Calculated properties

Formula	Symmetry	System	Functional	Remark	Result
4H-SiC	P63mc	Ta on Si's site, in its lowest form at each charge	DFT-HSE06	not checked against measurements	lowest eigenvalue of the elastic dipole tensor in charge state 0 (positive for lattice expansion) 6.6 eV; intermediate principal elastic dipole component, charge 0 (sign convention: positive = expansive) 12.9 eV; largest eigenvalue of the defect force-dipole tensor at charge 0 (positive when the defect expands the lattice) 17.1 eV
wurtzite aluminum nitride	-	Hf-O pair (Hf_{Al}–O_{N}), lowest-energy configuration for each charge state	DFT-HSE06	not checked against measurements	lowest of the three principal elastic dipole components, charge +1, Fermi level pinned to the VBM (positive = lattice dilation) 7.8 eV; median eigenvalue of P_ij for q = +1 and E_F = E_v (positive = lattice expansion) 9.7 eV; P_1 in the +1 charge state for E_F = E_v (elastic dipole principal values ordered P_1 ≥ P_2 ≥ P_3, positive for dilatation of the crystal) 15.4 eV